DFT results

## titanium phosphide (Ti4P3) (space group I-43d, #220), As replacing P (As_P), 1 in 12
HSE06 results
energy of substitution: 0.70 eV